When gaseous Ba2(C9H19N4)4 in the saturated vapor over solid Ba2(C9H19N4)4 (C9H19N4 has SMILES CC(=CC(C)=NN(C)C)[N-]N(C)C) (molecular solid, P$\bar{1}$, 1 f.u. per primitive cell) is calculated with r2SCAN+rVV10//rev-vdW-DF2 (remark: the same calculation in rev-vdW-DF2 missed its lab check on differences between like compounds; melting and decomposition are ignored; a very soft mode may overstate the entropy and pressure), the mole fraction at the temperature giving a vapor pressure of 1 Torr is 5e-05. We ran HSE06 on interstitial F in α-quartz SiO2 (space group P3221) (net spin 1 μB at charge 0 and 0 μB at charge -1) (remark: such values missed their lab check) and found that its reorganisation energy λ for q = 0, starting at the q = -1 equilibrium geometry is 1.28 eV, its Huang–Rhys factor in charge state 0, starting from the geometry of charge state -1 is 41, its effective phonon energy ħΩ in charge state 0, along the 0/-1 configuration coordinate is 25 meV, its reorganisation energy λ for q = -1, starting at the q = 0 equilibrium geometry is 2.02 eV, its Huang–Rhys factor in charge state -1, starting from the geometry of charge state 0 is 55 and its effective phonon energy ħΩ in charge state -1, along the 0/-1 configuration coordinate is 33 meV. We ran TASK on r2SCAN geometries on ZnTe (space group F-43m) doped with 5.6×10²⁰ cm⁻³ Al occupying 3.12% of the Zn sublattice (neutral dopant repeated periodically, cell clamped at the dopant-free r2SCAN+rVV10 lattice, SO coupling ignored) (remark: the same calculation in HSE06 missed its lab check) and found that its shift of the absorption onset to higher energy on filling the rigid bands of the undoped host with as many electrons is 0.527 eV, its electron optical mass (pristine host, rigid-band model, same carrier concentration) is 0.271 m_0 and its unscreened Drude plasma frequency of the pure host with equivalent rigid-band electron doping is 1.68 eV. When titanium on the aluminum site in ordered AlSb$_{0.5}$As$_{0.5}$ (space group No. 115) (ordered compound, μ$_i$ set to the pure elements) is calculated with HSE06 (remark: a hybrid suits this metal reservoir poorly; not checked against measurements), the defect formation energy at mid-gap is 0.58 eV, the most stable charge state with the Fermi level at midgap is 0.00 e, the formation energy (charge +1, Fermi level at VBM) is 0.34 eV, the formation energy (charge 0, Fermi level at VBM) is 0.58 eV and the formation energy (charge -1, Fermi level at VBM) is 1.76 eV. We ran DD-r2SCAN on the vacancy-carbon pair ($\mathrm{v_{O}}$–$\mathrm{C_{O}}$) in monoclinic hafnium oxide (at O sites with 3 Hf neighbors (average 2.08 Å) and 3 Hf neighbors (average 2.08 Å), spin moment 1 μB in the +3 charge state and 0 μB in the +2 charge state, with the +2 charge state in a metastable structure) (remark: it has rearranged away from the named sites; one charge is never the lowest (negative U); the host also self-traps holes; such barriers missed their lab check, and real ones can be far lower) and found that its nonradiative hole capture barrier in the Marcus approximation, charge state +2 before capture is 0.99 eV. We ran r2SCAN on the zirconium-silicon pair ($\mathrm{Zr_{Y}}$–$\mathrm{Si_{Y}}$) in cubic yttrium oxide (defect charge -2, C1 point symmetry) and found that its interatomic distance d_Si–O from the defect Si, averaged over 2 adjacent O atoms is 1.783 Å and its total magnetic moment (spin contribution) is 0 Bohr magnetons. When Sr/W co-substituted HfO$_2$ (monoclinic, P21/c) with cation fractions of 6.25% and 6.25%, respectively (fully relaxed, single Hf$_{28}$Sr$_2$W$_2$O$_{64}$ SQS) is calculated with r2SCAN+rVV10, the theoretical density is 9.823 g/cm³ and the effective polar optical phonon frequency is 326 cm^-1. We ran HSE06 on Ni substituting for P in free-standing puckered monolayer black phosphorus (remark: depends on the cell's size; the carrier is lower when delocalised; such values missed their lab check) and found that its transition level ε(0/+) measured from the VBM is -0.44 eV, its transition level ε(0/+) measured down from the CBM is 2.04 eV and its defect level ε(+1/0) with respect to the vacuum level is -5.90 eV. We ran HSE06 on r2SCAN geometries on a Zn atom (bonded to 4 O; 3.46 Å from the defect) at an O vacancy holding one H (charge +1; as H on metal; the missing O was bonded to 1 In and 2 Zn; nearest metals Zn at 1.7 Å, Zn at 1.7 Å, Zn at 2.8 Å, In at 3.0 Å and In at 3.3 Å) in amorphous InGaZnO_x (In/Ga/Zn molar ratio 1/1/4) (remark: such values missed their lab check; a learned potential made the glass; includes a lasting rearrangement of the glass; the sign means little, as η is near 1) and found that its electric quadrupole interaction constant C_Q(⁶⁷Zn) is -12.3 MHz. We ran PBEsol on r2SCAN geometries on Re migration by the vacancy mechanism in NbC (space group Fm-3m) (on Nb's site, paired with a vacancy of Nb) (remark: not checked against measurements; the ideal crystal is unstable in this method; activation energies built on it missed their lab check) and found that its E$_m$ (3D) is 4.77 eV and its highest transition-state energy among the impurity hops, referenced to the ground-state impurity–vacancy complex is 4.00 eV. When interstitial C paired with Ti substituting for Co in cobalt (Co) (space group No. 225) (separated by 2.05 Å, 4 host atoms adjacent to both, 5 Co around C, 108-site supercell) is calculated with RPBE on rescaled r2SCAN geometries (remark: not checked against measurements), the E$_{bind}$ (> 0 attractive, < 0 repulsive) is -0.058 eV. When the reaction Rh(cyclo[CCH2CH2CHCHCH2CH2CH])(EtCp)* → Rh(EtCp)* + cyclo[CCH2CH2CHCHCH2CH2CH]* on Rh(100) is calculated with rev-vdW-DF2 (remark: a much lower path may exist; DFT didn't follow the whole path; the saddle is mainly another motion than the bond's breaking), the Rh–C distance in the transition state, breaking bond is 2.23 Å, the absolute value of the transition-state imaginary frequency, frozen slab is 145 cm^-1, the net Bader charge on the adsorbate in the activated complex is -0.31 e and the ZPE correction to the forward barrier is -0.11 eV. We ran r2SCAN ΔSCF on an O atom (neighbours Ga at 1.81 Å (which has 4 O), Ga at 1.88 Å (5 O), In at 2.10 Å (6 O); 3.44 Å from the defect) at an O vacancy (charge 0; the missing O was bonded to 3 In and 1 Ga; nearest metals In at 1.9 Å, In at 2.1 Å, In at 2.4 Å, Ga at 2.4 Å and Ga at 3.7 Å) in amorphous InGaZnO_x (In/Ga/Zn molar ratio 3/2/1) (remark: not checked against measurements; a learned potential made the glass; it may ionize in a larger cell) and found that its core-electron binding energy shift ΔCEBE of O 1s from the O mean in the defect-free film is -0.80 eV. When the hydrogen-hydrogen pair ($\mathrm{H_{i}}$–$\mathrm{H_{i}}$) in rhombohedral perovskite lanthanum aluminate (charge +2, Ci symmetry, local vibrational mode: the 4th highest of 5, shared by the defect's H and H) is calculated with r2SCAN, the fractional contribution to the mode's kinetic energy from the defect's other hydrogen atom is 0.50, the fraction of the mode's kinetic energy on one of the two H atoms of the defect is 0.48 and the inclination to the c axis of the motion of the other atom of the defect's hydrogen pair is 57 degrees. We ran LAK on r2SCAN geometries on an O atom (bonded to 1 In, 1 Ga and 1 Zn; 3.13 Å from the defect) at an O vacancy holding two H (charge +2; as one H on metal and a hydroxyl; the missing O was bonded to 1 In, 1 Ga and 1 Zn; nearest metals Ga at 2.1 Å, Zn at 2.2 Å, In at 2.7 Å, Ga at 2.8 Å and Zn at 3.1 Å) in amorphous In-Ga-Zn oxide (In:Ga:Zn = 1:4:1) (remark: such values missed their lab check; a learned potential made the glass) and found that its ¹⁷O quadrupole coupling C_Q (eQV_zz/h) is 5.14 MHz. When the gas-phase addition pathway from WOF$_4$ + Si$_2$H$_6$ to W(SiH$_3$O)(SiH$_3$)F$_4$ is calculated with r2SCAN-D4//ωB97X-D3(BJ) (remark: not checked against measurements), the enthalpy of reaction at 298 K is 11.9 kJ mol⁻¹. When the reaction Si-O + CH3OH → Si-OCH3 + H-O of one molecule with one Si-O bond in amorphous Si2N2O (at one 1.64 Å bond picked as typical, with the attacked Si bonded to 1 O and 3 N, and the leaving O to 2 Si at an angle of 114° to the bond) is calculated with rev-vdW-DF2 on r2SCAN+rVV10 geometries (remark: barely checked against measurements; a learned potential made the glass; probably about 0.2 eV too low, to judge by coupled cluster on molecules; the attacked bond doesn't fully break; a higher saddle may lie on the way), the E$_{TS}$ (vs. free gas + empty glass) is 3.38 eV. We ran r2SCAN+rVV10 on Ag on Al's site in GaAlSb2 (space group P-4m2) (an ordered alloy) and found that its silver Bader net charge at a total defect charge of -1 is -0.16 e and its silver Bader net charge at a total defect charge of -2 is -0.17 e. When a periodically repeated stack of (001)-oriented TiO$_2$ and SiO$_2$ layers on a common anatase lattice (fully relaxed I$\bar{4}$m2 cell, repeat of 5 + 1 cation layers) is calculated with PBEsol (remark: not checked against measurements; functionals give different space groups), the calculated E$_g$ is 1.74 eV. When a surface Si atom (bonded to 3 N, and to O of the adsorbate; 0.2 Å below the adsorbate-free surface's top heavy atom) beside intact adsorbed HCOOH on beta-Si$_3$N$_4$ (0001) (clean surface) (coverage = 0.67/nm2) is calculated with r2SCAN on r2SCAN+rVV10 geometries (remark: the surface is metastable, as it has a lower form; at best metastable, as a reacted form is lower), the initial-state Bader charge of Si (no core hole) is 3.10 e and the atoms-in-molecules (AIM) charge on Si with the core vacancy present and its charge counted is 3.10 e. We ran HISS on V_Ga + H near the SiO$_2$/GaN interface (polar faces) (3.3 Å inside GaN from interface 1, SiO$_2$/GaN on the (0001) Ga face) (remark: one site in one model; a broken-symmetry spin state; not checked against measurements) and found that its E$_{bind}$ of H (isolated-atom reference, positive = stable against loss of the atom), same charge +1 with and without the atom is 4.79 eV. We ran rev-vdW-DF2 on CH3 adsorbed on Al-terminated Al3Ti(110) precovered with 8.6 CH3 per nm² (lateral cell area: 1.4 nm²) (remark: the surface itself rearranges; the layer rearranges into a lower form than its reference; an adsorbed state may be short-lived; the layer has a lower arrangement that the search missed; the layer is metastable) and found that its sum of net atomic Bader charges over the adsorbate is -0.67 e, its work function shift upon adsorption is 0.15 eV and its ω$_{max}$ of the adsorbate (harmonic) is 3038 cm^-1. We ran PBEsol on HSE06 geometries on vanadium on the silicon site in zinc-blende silicon carbide (3C polytype, q = -1, S = 1, near-T$_d$) (remark: not a gapped ground state in this method) and found that its total net spin on carbon atoms is 0.17 electrons, its total net spin on silicon atoms is 0.66 electrons and its total net spin on vanadium atoms is 1.17 electrons. We ran HISS on a tungsten substitutional in diamond (carbon) (total magnetic moment 1 μB for q = +1 and 2 μB for q = 0) and found that its configuration coordinate displacement ΔQ for the +1/0 transition is 0.33 amu^½ Å and its largest single-atom relaxation between charge states +1 and 0 is 0.02 Å. We ran BEEF-vdW on rev-vdW-DF2 geometries on an ordered monolayer of the carboxylic acid C8H8O2 (R-COOH → RCOO* + H*, R = benzyl, H* on a surface anion) on bare (111)-oriented Cu$_2$O surface (coverage 3.23 molecules nm⁻², 1 per surface cell) (remark: this kind of calculation missed its lab check; such changes were mostly too negative; a non-stoichiometric surface may be more stable; protons moved, so the layer isn't quite the equation's product; includes a rearrangement of the surface) and found that its work function change upon coating (vacuum level shift, no band bending) is -1.05 eV. When the yttrium-chlorine pair ($\mathrm{Y_{Zr}}$–$\mathrm{Cl_{O}}$) in m-zirconia (charge +1, spin 1/2, on the O site with 3 Zr at a mean 2.09 Å, about C1 symmetry, nucleus: Zr with 6 O at 2.02 to 2.30 Å and 1 Cl at 2.47 Å, 2.3 Å from the atom with the most spin) is calculated with r2SCAN on HSE06 geometries (remark: this charge is never the stable one; the isotropic part is numerically unsure by about 3 MHz; the isotropic part lacks core polarization; in a test radical the isotropic part was over 25% off the all-electron value), the a$_{iso}$(⁹¹Zr) is 6.36 MHz. We ran rev-vdW-DF2 on In_Zr in ZrSi$_2$(021) (Si-terminated, site depth 4.3 Å) (axes labelled so that c < a < b) and found that its signed vertical distance of In above the clean slab's top atoms is -4.28 Å, its displacement Δr of In from its nominal lattice site is 0.33 Å, its In–Si NN distance is 2.71 Å, its q$_{Bader}$(In) is 0.51 e and its maximum atomic displacement d$_{max}$ in the host is 0.23 Å. We ran HSE06 on gold on the indium site in bixbyite indium oxide (In sublattice position coordinated by 6 O atoms, mean separation 2.18 Å, total spin magnetization 1 μB (charge state +1), 0 μB (charge state 0), metastable state of the 0 defect) (remark: one charge is never the lowest (negative U); such values missed their lab check) and found that its reorganisation energy λ for q = +1, starting at the q = 0 equilibrium geometry is 1.09 eV, its Huang–Rhys factor in charge state +1, starting from the geometry of charge state 0 is 28, its effective phonon energy ħΩ in charge state +1, along the +1/0 configuration coordinate is 35 meV, its reorganisation energy λ for q = 0, starting at the q = +1 equilibrium geometry is 1.21 eV, its Huang–Rhys factor in charge state 0, starting from the geometry of charge state +1 is 38 and its effective phonon energy ħΩ in charge state 0, along the +1/0 configuration coordinate is 28 meV. When a surface Ga atom (bonded to 3 As, and to N of the adsorbate; 0.2 Å below the adsorbate-free surface's top heavy atom) beside the adsorbed product of the step N2H4 → NHNH2* + H* (N2H4 dissociates at a bond to H) on GaAs(110) (clean surface) (coverage = 0.74/nm2) is calculated with r2SCAN on r2SCAN+rVV10 geometries (remark: the product may have lower forms), the initial-state Bader charge of Ga (no core hole) is 0.96 e and the atoms-in-molecules (AIM) charge on Ga with the core vacancy present and its charge counted is 0.96 e. When the reaction In(THF)* + 3 F* → In vacancy + InF3(THF)(g) at a top In atom (originally bonded to 6 F) on InF3(01-12) (1.17 nm² cell) is calculated with rev-vdW-DF2//r2SCAN+rVV10 (remark: not checked against measurements), the E$_{des}$ of the etch product is 4.03 eV. We ran DD-r2SCAN on interstitial aluminum in w-aluminum nitride (M$_{tot}$ = 1 μ_B at q = 0, M$_{tot}$ = 0 μ_B at q = -1, metastable state at q = -1) (remark: such values missed their lab check) and found that its vertical excitation energy from the defect level to the CBM, initial charge state -1 is 1.61 eV and its E$_{em}$ for hole capture at q = -1 (vertical, if radiative) is 5.03 eV. When an H atom (neighbours Ga at 1.68 Å (which has 2 O), In at 1.94 Å (5 O); nearest O at 2.69 and 2.74 Å) at an O vacancy holding one H (charge 0; as H on metal; the missing O was bonded to 2 In and 1 Ga; nearest metals Ga at 1.7 Å, In at 2.0 Å, In at 2.4 Å, Ga at 3.3 Å and Zn at 3.4 Å) in amorphous InGaZnO$_4$ generated with a cooling rate of 3 K/ps is calculated with r2SCAN (remark: not checked against measurements; a learned potential made the glass; it may ionize in a larger cell; this form is never the stable one in HSE06), the isotropic hyperfine constant A$_{iso}$ of ¹H is 48.5 MHz, the smallest-magnitude principal value of the ¹H hyperfine tensor is 42.4 MHz, the principal ¹H hyperfine coupling constant of intermediate magnitude is 43.2 MHz and the principal ¹H hyperfine coupling constant of greatest magnitude is 59.9 MHz.